Q: What does PBE give for MgGeN2 [P3m1]?
A: The volume per atom is 12.3 A^3/atom.